Computed values

Ca–V pair (neutral atoms, isolated), lowest state found, E(AB) − E(A) − E(B) | scalar-relativistic MP2 (remark: not checked against measurements) | interaction energy ΔE_int at 0.3 Å 3640.0 eV | interaction energy ΔE_int at 0.35 Å 2464.0 eV | interaction energy ΔE_int at 0.4 Å 1717.2 eV | interaction energy ΔE_int at 0.45 Å 1236.8 eV | interaction energy ΔE_int at 0.5 Å 919.9 eV | interaction energy ΔE_int at 0.6 Å 538.3 eV
Mn–Rh pair (neutral atoms, isolated), lowest state found, E(AB) − E(A) − E(B) | scalar-relativistic ωB97M-V (remark: not checked against measurements) | interaction energy ΔE_int at 2 Å -0.876 eV
P–Ge pair (neutral atoms, isolated), lowest state found, E(AB) − E(A) − E(B) | scalar-relativistic r2SCAN (remark: not checked against measurements) | interaction energy ΔE_int at 1.1 Å 47.35 eV | interaction energy ΔE_int at 1.2 Å 30.27 eV | interaction energy ΔE_int at 1.3 Å 18.47 eV | interaction energy ΔE_int at 1.4 Å 10.33 eV | interaction energy ΔE_int at 1.5 Å 4.836 eV | interaction energy ΔE_int at 1.6 Å 1.241 eV
He–Re pair (neutral atoms, isolated), lowest state found, E(AB) − E(A) − E(B) | scalar-relativistic r2SCAN (remark: not checked against measurements; lacks spin-orbit coupling, which matters here) | interaction energy ΔE_int at 3.25 Å 0.054 eV
As–Tc pair (neutral atoms, isolated), lowest state found, E(AB) − E(A) − E(B) | scalar-relativistic Hartree-Fock (remark: not checked against measurements) | interaction energy ΔE_int at 2.2 Å 0.368 eV
F–Lu pair (neutral atoms, isolated), lowest state found, E(AB) − E(A) − E(B) | scalar-relativistic CCSD(T) (remark: not checked against measurements) | interaction energy ΔE_int at 0.5 Å 925.3 eV | interaction energy ΔE_int at 0.6 Å 502.2 eV | interaction energy ΔE_int at 0.7 Å 277.4 eV | interaction energy ΔE_int at 0.8 Å 156.9 eV | interaction energy ΔE_int at 0.9 Å 91.17 eV | interaction energy ΔE_int at 1 Å 53.50 eV
F–Mg pair (neutral atoms, isolated), lowest state found, E(AB) − E(A) − E(B) | scalar-relativistic Hartree-Fock (remark: not checked against measurements; the basis may hold a barely bound electron too tightly) | interaction energy ΔE_int at 0.125 Å 5770.6 eV
an isolated pair of neutral Tl and Bi atoms, lowest electronic state found, relative to the separate atoms | scalar-relativistic CCSD(T) (remark: not checked against measurements; less sure, as one determinant describes the pair poorly) | interaction energy ΔE_int at 0.9 Å 702.7 eV
Ru–W pair (neutral atoms, isolated), lowest state found, E(AB) − E(A) − E(B) | scalar-relativistic PBE0 (remark: not checked against measurements; lacks spin-orbit coupling, which matters here) | interaction energy ΔE_int at 1.1 Å 130.5 eV | interaction energy ΔE_int at 1.2 Å 76.87 eV | interaction energy ΔE_int at 1.3 Å 43.86 eV | interaction energy ΔE_int at 1.4 Å 23.71 eV | interaction energy ΔE_int at 1.5 Å 11.58 eV | interaction energy ΔE_int at 1.6 Å 4.445 eV
Se–W pair (neutral atoms, isolated), lowest state found, E(AB) − E(A) − E(B) | scalar-relativistic MP2 (remark: not checked against measurements; lacks spin-orbit coupling, which matters here; less sure, as one determinant describes the pair poorly) | interaction energy ΔE_int at 2 Å -3.364 eV | interaction energy ΔE_int at 2.2 Å -3.691 eV
B–Si pair (neutral atoms, isolated), lowest state found, E(AB) − E(A) − E(B) | scalar-relativistic ωB97M-V (remark: not checked against measurements) | interaction energy ΔE_int at 0.7 Å 78.35 eV | interaction energy ΔE_int at 0.8 Å 51.19 eV | interaction energy ΔE_int at 0.9 Å 34.32 eV | interaction energy ΔE_int at 1 Å 22.82 eV | interaction energy ΔE_int at 1.1 Å 14.60 eV | interaction energy ΔE_int at 1.2 Å 8.822 eV
an isolated pair of neutral Mn and Re atoms, lowest electronic state found, relative to the separate atoms | scalar-relativistic CCSD(T) (remark: not checked against measurements) | interaction energy ΔE_int at 0.3 Å 10311.2 eV | interaction energy ΔE_int at 0.35 Å 6849.7 eV